Calculated properties

| Formula | Case | Functional | Remark | ¹⁷O quadrupole coupling constant (C_Q) [MHz] |
|---|---|---|---|---|
| a-InGaZnO₄ (cooling rate 3 K/ps) | O atom (bonded to 1 In, 2 Ga and 1 Zn at 1.86 to 2.23 Å), no defects, quench #7 | HSE06 on r2SCAN geometries | such values missed their lab check; a learned potential made the glass; the sign means little, as η is near 1 | 3.23 |
| a-In–Ga–Zn–O with cation ratio In:Ga:Zn = 3:1:2 | O atom (bonded to 3 In and 1 Zn; 2.52 Å from the defect) at interstitial H (charge -1; as a hydroxyl; nearest metals Ga at 2.4 Å, In at 2.6 Å, Zn at 2.7 Å, In at 2.7 Å and In at 2.9 Å) | HSE06 on r2SCAN geometries | such values missed their lab check; a learned potential made the glass; metals trap two of the electrons, and in HSE06 such forms are almost never as stable as charge +1; includes a lasting rearrangement of the glass | 3.30 |
| amorphous In-Ga-Zn oxide (In:Ga:Zn = 2:2:1) | O atom (bonded to 1 In and 2 Ga; 3.40 Å from the defect) at interstitial H (charge -1; as a hydroxyl; nearest metals Zn at 2.3 Å, Ga at 2.4 Å, Ga at 2.4 Å, In at 2.8 Å and In at 2.9 Å) | HSE06 on r2SCAN geometries | such values missed their lab check; a learned potential made the glass; it may ionize in a larger cell; metals trap two of the electrons, and in HSE06 such forms are almost never as stable as charge +1 | 4.93 |
| amorphous In-Ga oxide (In:Ga = 3:1) | O atom (bonded to 2 In and 1 Ga; to 3 In and 1 Ga without the defect; 3.71 Å from the defect) at interstitial H (charge +1; as a hydroxyl; nearest metals In at 2.4 Å, Ga at 2.6 Å, In at 2.7 Å, In at 2.9 Å and Ga at 3.2 Å) | HSE06 on r2SCAN geometries | such values missed their lab check; a learned potential made the glass | 3.49 |